DFT results

Q: What does DFT-LDA give for a neutral Si vacancy (next to 4 Ge) in Si6CGe5 [C222] (24-atom cell, from the pure elements) (remark: doubtful: it includes the strain energy of another functional's geometry)?
A: The E_f is 2.49 eV.